First-principles data

PBE run on TiTaCN (R3m, no. 160), (11-20) slab, 9.2 Å slab (remark: doubtful: it includes the strain energy of another functional's geometry) finished: surface energy = 2.97 J m-2
PBEsol run on InAlN2 (P3m1), neutral Al-on-In antisite, 36-atom cell finished: mean outward NN displacement Δr around the defect = -0.197 angstrom, largest displacement of a host atom = 0.216 angstrom
PBEsol run on TaNb3C4 (Pmm2, no. 25), Mo_Ta center, substituted fraction x = 1/4 finished: density of electronic states g(E) within roughly 0.4 eV on either side of the Fermi level = 0.234 states/eV per atom
PBEsol run on Pb3S2Se (Immm), neutral Pb-on-Se antisite, 30-atom cell finished: mean outward NN displacement Δr around the defect = 0.038 angstrom, largest displacement of a host atom = 0.084 angstrom